Computed values

At the r2SCAN level, Co₂SbTe in P-6m2 shows a bulk modulus B of 87 GPa. According to r2SCAN, W₂Li₂O₇ in P-1 has a bulk modulus B of 64 GPa.